Calculated properties

At the r2SCAN meta-GGA level, trigonal CaNi$_2$P$_2$Sc (P$\bar{3}$m1) shows a resistivity times mean free path along worst axis of 571 ×10⁻¹⁶ Ω m².

At the r2SCAN meta-GGA level, rhombohedral Ba$_4$Zn$_3$ (R$\bar{3}$m) shows a resistivity times mean free path along worst axis of 23.6 ×10⁻¹⁶ Ω m² and a spin polarisation of current of -8 %.

According to r²SCAN+rVV10, tetragonal IrNSr$_2$ (P4/mmm) has a resistivity times mean free path along worst axis of 68.2 ×10⁻¹⁶ Ω m².

According to r2SCAN meta-GGA, D023-VAl3 (I4/mmm) has a resistivity times mean free path along worst axis of 27.3 ×10⁻¹⁶ Ω m².

At the r2SCAN meta-GGA level, rhombohedral Ag$_7$BiSe$_6$ (R3) shows a resistivity times mean free path along worst axis of 54.7 ×10⁻¹⁶ Ω m².

At the r2SCAN meta-GGA level, rhombohedral La$_6$PdRh$_2$Ru (R3) shows a resistivity times mean free path along worst axis of 38.8 ×10⁻¹⁶ Ω m².

At the r2SCAN meta-GGA level, rhombohedral Al$_{12}$Mg$_{16}$S (R3m) shows a resistivity times mean free path along worst axis of 30.5 ×10⁻¹⁶ Ω m².

According to r2SCAN meta-GGA, Zr2IrSi2 (C2/m) has a resistivity times mean free path along worst axis of 33.1 ×10⁻¹⁶ Ω m².

At the r2SCAN meta-GGA level, orthorhombic AuCu$_2$ (Pnma) shows a resistivity times mean free path along worst axis of 10.9 ×10⁻¹⁶ Ω m².

According to r2SCAN meta-GGA, tetragonal Co$_2$NiPa (P4/mmm) has a resistivity times mean free path along worst axis of 15.6 ×10⁻¹⁶ Ω m² and a spin polarisation of current of -5 %.

At the r2SCAN meta-GGA level, Y5NiGa2 (Pbam) shows a resistivity times mean free path along worst axis of 54.0 ×10⁻¹⁶ Ω m².

According to r2SCAN meta-GGA, orthorhombic PdRhZr$_2$ (Amm2) has a resistivity times mean free path along worst axis of 14.9 ×10⁻¹⁶ Ω m².